Calculated properties

With rev-vdW-DF2, we obtain for the band of the O-H stretch of weakly hydrogen-bonded OH bonded to Mg and Si (one mode per cell) at the reacting site after the step Mg-O-H* + HfCl4 → Mg-O-HfCl3* + HCl (earlier: MgCp2 binds at O-H and loses Cp as CpH, then H2O replaces the grafted group's Cp with OH, releasing CpH) on α-cristobalite SiO₂(101) with a single-silanol density of 4.9 nm⁻² (cell area 1.6 nm²) (remark: such values missed their lab check in r2SCAN+rVV10; the product may have lower forms) a harmonic wavenumber of 3427 cm-1.